ordered Cd$_{0.5}$Zn$_{0.5}$Te (I$\bar{4}$2d, No. 122); HSEsol, of the electrons alone, at long wavelengths; optical birefringence: 0.016; real part of the refractive index: 2.711
Sc4OsPt3 (P4/mmm), (110) surface; r2SCAN; E$_{vac}$ − E$_{F}$: 3.92 eV
LaCd$_{2}$Al$_{3}$ intermetallic (P6/mmm, No. 191); r2SCAN; mass per unit volume: 5.64 g cm⁻³; energy relative to competing phases: 134 meV/atom; density of states at the Fermi level: 0.50 per eV per atom
Pd5CuP (P4/mmm); r2SCAN; heat of formation: -0.33 eV per atom
sodium copper zirconium sulfide (NaCuZrS$_{3}$) (Cmcm, No. 63); a fit to the RPA's screening (on r²SCAN's bands); screening parameter μ: 1.26 Å⁻¹
LaGaTeO$_{6}$ (P$\bar{3}$1c, No. 163); r2SCAN; shear modulus of elasticity: 60 GPa; modulus of elasticity: 158 GPa
ZrGeO3 (R-3); Boltzmann equation in r²SCAN+U+rVV10; coherence fraction κ$_{C}$/κ$_{L}$ at 300 K (r2SCAN+U, BTE): 4.88 %; minimum over directions of the lattice thermal conductivity κ$_{l}$ at 300 K from Boltzmann transport using r2SCAN with a Hubbard U correction: 2.21 W/(m K); κ$_{L}$,max/κ$_{L}$,min at 300 K from the r²SCAN+U phonon BTE: 3.78; orientation-averaged phonon thermal conductivity at T = 300 K from r²SCAN+U Boltzmann transport calculations: 6.32 W/(m K)
Cu$_{2}$BeGeSe$_{4}$ (I$\bar{4}$2m, No. 121); r2SCAN (remark: without scattering by electrons); κ$_{lat}$ along the a axis at 300 K from the phonon Boltzmann equation in r2SCAN: 9.01 W/(m K); lattice contribution to the thermal conductivity along b at 300 K (Boltzmann transport, r2SCAN meta-GGA): 9.01 W/(m K); lattice contribution to the c-axis thermal conductivity at 300 K from Boltzmann transport theory at the r2SCAN level: 7.19 W/(m K); direction-averaged phonon thermal conductivity of the isotopically pure crystal at 300 K from the Boltzmann transport equation with r2SCAN: 8.55 W/(m K); r2SCAN-BTE phonon thermal conductivity at 300 K, maximised over all directions: 9.01 W/(m K)
BiAlTeO$_{6}$ (P312, No. 149), temperature: 300; Boltzmann equation in the hybrid HSE06; average lattice thermal conductivity at 300 K from the Boltzmann transport equation (HSE06): 6.02 W/(m K); lowest principal lattice thermal conductivity (LTC) at 300 K from an HSE06 phonon BTE calculation: 4.84 W/(m K); lattice thermal conductivity anisotropy ratio κ$_{max}$/κ$_{min}$ at 300 K (BTE, HSE06): 1.37; mean frequency-normalised phonon linewidth at 300 K from HSE06 Boltzmann transport: 1.31 %; ratio of coherences' conductivity κ$_{C}$ to total lattice thermal conductivity at 300 K (Boltzmann equation, HSE06): 3.58 %
Sr$_{3}$GeBr$_{2}$ (C2/m, No. 12), temperature: 600, bands: hse06, carriers: holes, doping: 19; phonons at Γ and the response to a field (r²SCAN); DC dielectric constant specified in the AMSET settings: 15.2; ħω_po: 17 meV
rubidium manganese telluride (RbMnTe$_{2}$) (I$\bar{4}$m2, No. 119); r2SCAN; shear modulus of elasticity: 10 GPa; modulus of elasticity: 26 GPa
hafnium tin oxide (HfSnO$_{4}$) (P2/c, No. 13); a calculation of effective masses (r²SCAN on HSE06's structure, without spin-orbit coupling); energy separation between the CBM and the opposite-spin conduction band edge: 0.00 eV; energy separation to the next conduction band at the CBM: 1.23 eV; minimum VB1–VB2 splitting over states near the VBM: 0.00 eV; hole effective mass in the lightest direction: 2.42 m₀; effective hole mass m$_{h}$* along the direction of largest mass: 3.25 m₀; depth of the highest opposite-spin valence state below the valence band maximum: 0.00 eV
tetragonal double perovskite Sr$_{2}$GaSbO$_{6}$; HSE06; frequency of the highest optical mode at Γ calculated with the HSE06 hybrid functional, neglecting LO–TO splitting: 800 1/cm; integrated molar absorption coefficient of the strongest IR line at the HSE06 level: 1738 km/mol per formula unit; total IR intensity per unit volume (HSE06): 63.14 km/mol per Å³; relative contribution of the most intense peak to the total infrared intensity at the HSE06 level: 23 %
Bi2CuFeO6 (R3); r²SCAN+U (remark: without LO-TO splitting); highest optical phonon frequency at Γ: 598 1/cm
Sb$_{2}$TeCl (R$\bar{3}$m, No. 166); Boltzmann equation in r²SCAN+rVV10; Wigner coherence term as a fraction of the total lattice thermal conductivity at 300 K (r2SCAN, Boltzmann transport): 8.32 %; lattice thermal conductivity anisotropy ratio κ$_{max}$/κ$_{min}$ at 300 K (BTE, r2SCAN): 5.52; lowest directional κ$_{L}$ at 300 K (r2SCAN, phonon BTE): 0.42 W/(m K); average phonon linewidth-to-frequency ratio at 300 K from the Boltzmann transport equation with r2SCAN: 4.45 %; direction-averaged lattice thermal conductivity κ$_{L}$ at 300 K from dispersion-corrected r2SCAN: 1.7 W/(m K)
ordered Hg$_{0.4}$Cd$_{0.4}$Zn$_{0.2}$Se(116) slab (I$\bar{4}$m2, No. 119); r²SCAN+rVV10; γ$_{surf}$: 0.44 J/m^2
Al2VO5 (Cmcm); HSE06, on the structure from r²SCAN+U; high-frequency relative permittivity: 3.91
defect chalcopyrite mercury selenogallate; full matrix elements in PBEsol, on HSE06's bands; electron mobility μ$_{e}$ (full matrix elements): 560 cm²/(V s)
manganese iron rhodium arsenide (Mn$_{3}$FeRh$_{2}$As$_{3}$) (Amm2, No. 38); r2SCAN; heat of formation: -0.42 eV per atom
L12 Ni$_{3}$Ge (Pm$\bar{3}$m, No. 221); PBEsol; heat of formation: -0.34 eV per atom [experimental value: formation enthalpy -117 kJ/mol]
BaY2Te4 (Pnma); r2SCAN; magnetic moment: 0.00 μ_B/atom
HfCuAu intermetallic (P4/nmm, No. 129); r2SCAN; heat of formation: -0.33 eV per atom
ZrPd$_{6}$Zn intermetallic (P4/mmm, No. 123); r2SCAN; shear modulus of elasticity: 56 GPa; modulus of elasticity: 152 GPa
strontium zinc fluoride (SrZnF$_{4}$) (Cmc2$_{1}$, No. 36), (010) surface plane; r²SCAN+rVV10; γ$_{surf}$: 0.58 J/m^2